Calculated properties

r2SCAN+rVV10 predicts that orthorhombic AuInS (Pma2, orthorhombic) (remark: doubtful: it relaxed to a cell whose proportions differ from the given one's by over 8%) has a calculated bandgap of 0.00 eV.

PET-OMAD-S (machine-learned potential) predicts that rhombohedral Ag4NaSb2 (R-3m, rhombohedral) has a VRH shear modulus G of 13.55 GPa, a VRH-averaged elastic modulus E of 36.81 GPa, a C11 of 103.9 GPa, a C12 of 58.19 GPa, a C13 of 20.51 GPa and a C33 of 42.23 GPa.

DFT-LDA predicts that a 2D sheet of MoV2O8 has a direction-averaged hole mass mh (harmonic mean) of 6.358 m0.

GGA-PBEsol predicts that CaCu5-type LaCo5 (P6/mmm) (+0.8% biaxial strain in the (11-20) plane) has a net magnetic moment μ of 1.13 Bohr magnetons per atom. In the lab, unstrained LaCo5 (P6/mmm) shows a saturation moment per atom of 1.21 μB.

MACE-MPA-0 (machine-learned potential) predicts that monoclinic Cr3Nb2Zr3N8 (Pm, monoclinic) has a VRH shear modulus G of 95.25 GPa, a VRH-averaged elastic modulus E of 250.5 GPa, a Poisson's ratio (Voigt–Reuss–Hill average) of 0.315, a longitudinal acoustic velocity (polycrystalline average) of 7.013 km/s, a transverse elastic wave velocity in the polycrystal of 3.646 km/s and a Debye temperature from elastic constants of 554.1 K.

DFT-LDA predicts that ZrHf3O8 (C222) has a calculated bandgap of 4.08 eV.

PET-OMAD-S (machine-learned potential) predicts that orthorhombic CdMgGe2O6 (Pmn21, orthorhombic) has a VRH shear modulus G of 104.2 GPa, a VRH-averaged elastic modulus E of 266.1 GPa, a Poisson's ratio (Voigt–Reuss–Hill average) of 0.278, a longitudinal acoustic velocity (polycrystalline average) of 7.284 km/s, a transverse elastic wave velocity in the polycrystal of 4.042 km/s and a Debye temperature from elastic constants of 625.4 K.

SevenNet-l3i5 (machine-learned potential) gives rhombohedral SnZnO3 (R32, rhombohedral) (remark: without LO-TO splitting) an ω_max(Γ) of 621 cm^-1.

GGA-PBEsol predicts that cubic Co (Im-3m, cubic) has a net magnetic moment μ of 1.70 Bohr magnetons per atom. Experimentally, Co (Im-3m) has a saturation moment per atom of 1.41 μB (bcc).

r²SCAN gives dolomite MgCaC2O6 (R-3, rhombohedral) a calculated smallest valence-to-conduction band gap at the same k-point of 6.163 eV.

MACE-MPA-0 (machine-learned potential) predicts that trigonal CoMgO2 (P3m1, trigonal) (remark: not the ground state) has a C44 of 50.04 GPa.

r²SCAN gives monoclinic Ti2WTa4C7 (Cm, monoclinic) (-1.6% isotropic strain within the (001) plane) a volume per atom of 10.5 Å^3/atom.

revPBE gives rhombohedral GaAlO3 (R32, rhombohedral) an E_f of -2.22 eV/atom.

GGA-PBEsol gives rhombohedral SiGe5N8 (R-3m, rhombohedral) a volume per atom of 9.7 Å^3/atom.

PET-OMAD-S (machine-learned potential) gives Na3OCl (Pm-3m) (+2% biaxial strain in the (111) plane, other dimensions held) a ΔE vs. the undeformed cell of 3.456 meV per atom and an average in-plane stress (σxx + σyy)/2 (tensile > 0) of 1.483 GPa.

rVV10 gives cubic InF (Fm-3m, cubic) a CBM effective mass of 0.19 m0.

GGA-PBE gives B1 AlAs an E_f of -0.21 eV/atom. In the lab, AlAs (F-43m) shows a formation enthalpy of -0.603 eV/atom (298 K).

GGA-PBE gives a sheet of WTe2 a direction-averaged hole mass mh (harmonic mean) of 0.409 m0.

GFN1-xTB (tight binding) predicts that trigonal Ge3SiC2 (P3m1, trigonal) has a C33 of 53.20 GPa and a C44 of 1.22 GPa.

PBE+D3(BJ) gives Mo3ReS8 (Pmm2) (+1% uniaxial strain along [010]) a unit-cell edge length a of 3.133 Å, a cell parameter along the b axis of 12.16 Å, a cell parameter along the c axis of 5.448 Å, a density of 5.843 g/cc, an avg. NN distance rNN of 2.393 Å and a shortest Mo–neighbor distance in the first coordination shell of 2.398 Å.

PW91 predicts that cubic GeTe (Fm-3m, cubic) (remark: doubtful: the gap is so narrow that the bands may be crossed or inverted) has a calculated bandgap of 0.14 eV. In the lab, GeTe (R3m) shows an optical gap of 0.8 eV (crystalline, approximate absorption edge, probably Burstein-shifted above the true gap).

GGA-PBE gives rhombohedral In4BN3As2 (R3m, rhombohedral) a density of 5.805 g/cc, an avg. NN distance rNN of 2.139 Å, a unit-cell edge length a of 3.748 Å, a cell parameter along the c axis of 46.70 Å and an average B-site bond length (first coordination sphere) of 1.420 Å.

GGA-PBEsol gives monoclinic Bi4CrMo (C2, monoclinic) a unit-cell edge length a of 12.60 Å, a cell parameter along the b axis of 6.714 Å, a cell parameter along the c axis of 9.514 Å, a density of 10.77 g/cc, an avg. NN distance rNN of 2.789 Å and a conventional-cell β of 131.0 deg.

GGA-PBE predicts that orthorhombic PdCoGeSi (Pmn21, orthorhombic) has a DOS within ~0.2 eV of EF of 0.339 states/eV per atom.

GGA-PBEsol gives tetragonal Al12MoWTi2 (I4/mmm, tetragonal) (at 6 gigapascals) a relative volume change of -4.123 %.

PW91 predicts that CaF2-type NiSi2 has a DOS within ~0.2 eV of EF of 0.294 states/eV per atom and an average Fermi velocity of 6.707 10⁵ m/s.

vdW-DF2 gives tetragonal CrLa2O4 (I4/mmm, tetragonal) a net magnetic moment μ of 0.35 Bohr magnetons per atom.

GGA-PBE predicts that trigonal Pd2Ir2GeSi (P3m1, trigonal) has a DOS within ~0.2 eV of EF of 0.532 states/eV per atom.

SCAN gives orthorhombic Mo2BiAuO6 (Pmm2, orthorhombic) (remark: doubtful: it includes the strain energy of another functional's geometry) an E_f of -1.40 eV/atom.

rigid-ion Morse (force field) gives orthorhombic SnSi2O6 (C222, orthorhombic) (uniaxial strain ε = -2.4% along [010]) a ΔE vs. the undeformed cell of 1.958 meV per atom and a uniaxial tensile stress (negative in compression) of -1.503 GPa.

GGA-PBE predicts that a 2D sheet of ReVS4 (fixed MoReS4 cell) has an avg. NN distance rNN of 2.369 Å, a height difference Δz between the highest and lowest atoms of 3.027 Å and an average distance from the V site to its 6 nearest neighbors of 2.365 Å.

GGA-PBEsol predicts that orthorhombic IrTiSi (Pnma, orthorhombic) (uniaxial strain ε = +2.4% along [010]) has a DOS within ~0.4 eV of EF of 0.649 states/eV per atom, a ΔE vs. the undeformed cell of 5.886 meV per atom and a uniaxial tensile stress (negative in compression) of 5.642 GPa.